First-principles data

r2SCAN gives an ordered alloy with Si on 1 of 16 Ge sites in Ge (Fd-3m) (neutral Ge15Si cell of symmetry R3m) (remark: good to about 1 Å³) a (V$_{alloy}$ − V$_{host}$) per Si atom of -3.2 Å^3.